First-principles data

Zn2Sn2As3N [C2], at 600 K by DFT-r2SCAN -> third-order force as a percentage of the second-order force for classical thermal displacements 26, percentage contribution of four-phonon processes to the scattering of heat-carrying phonons 13, percentage contribution of tunneling to thermal conductivity 3
CaMgAu [Pnma] by DFT-r2SCAN -> one-dimensional r.m.s. amplitude of vibration of calcium atoms at 298 K 0.109 Å, one-dimensional r.m.s. amplitude of vibration of magnesium atoms at 298 K 0.110 Å, one-dimensional r.m.s. amplitude of vibration of gold atoms at 298 K 0.107 Å
NiPdGaF6 [C2/c], at T = 600 K by r2SCAN+U -> κ_lat (a axis) 2.0 W/(m·K), κph ∥ b 2.1 W/(m·K), κL,c 0.84 W/(m·K)
half-Heusler magnesium silver antimonide by r2SCAN + SOC (remark: The undoped crystal's own electrons and holes change the coefficient by 10 μV/K or more up to 10²¹ per cm³ at 300 K, up to 10²¹ at 600 K and up to 10²¹ at 900 K, and the second set's often at heavier doping and lower temperature too. Those values hang on the overlap, and on giving electrons and holes the same relaxation time. r2SCAN can close a real gap. HSE06 gives these bands no gap) -> undoped Seebeck coefficient α at 300 K (scattering rate ∝ DOS) -7 μV/K, undoped Seebeck coefficient α at 600 K (scattering rate ∝ DOS) -7 μV/K, undoped Seebeck coefficient α at 900 K (scattering rate ∝ DOS) -6 μV/K
SrPt2Si [P6_222] by DFT-r2SCAN -> electron-phonon resistivity at 300 K 62 micro-ohm cm
lithium chromium pyrophosphate [P2_1] by r2SCAN+U -> vibrational contribution to the free energy at 50 K 97 meV/atom, vibrational contribution to the free energy at 100 K 96 meV/atom, vibrational contribution to the free energy at 200 K 90 meV/atom, vibrational contribution to the free energy at 298 K 79 meV/atom, vibrational contribution to the free energy at 600 K 13 meV/atom, vibrational contribution to the free energy at 1000 K -124 meV/atom
ZnGaAlSe4 [I-4] by DFT-r2SCAN -> average phonon frequency of the Zn atoms 142 cm^-1, average phonon frequency of the Ga atoms 177 cm^-1, average phonon frequency of the Al atoms 315 cm^-1, average phonon frequency of the Se atoms 153 cm^-1
Ca2P2Se6 [R-3], at T = 600 K by r2SCAN+rVV10 -> third-order force as a percentage of the second-order force for classical thermal displacements 24, percentage contribution of four-phonon processes to the scattering of heat-carrying phonons 20, percentage contribution of tunneling to thermal conductivity 12